Formula & System & Functional & Remark & Ground-state Bader charge of Zr [e] & q_Bader(Zr) with the core hole (hole charge included) [e] & Peak-to-peak variation of the initial-state zirconium 3d5/2 shift among like atoms [eV] \\
\hline
hydroxylated monoclinic ZrO₂(-111) surface (4.5 bridging OH/nm²) & surface Zr atom (bonded to 6 O, and to O of the adsorbate; 1.6 Å below the adsorbate-free surface's top heavy atom; one of 2 alike) beside intact adsorbed acetylacetone (enol), adsorbate coverage of 0.75 per nm² & r²SCAN on r²SCAN+rVV10 geometries & at best metastable, as a reacted form is lower; a bond of the surface opens & 2.65 & 2.70 & 0.31 \\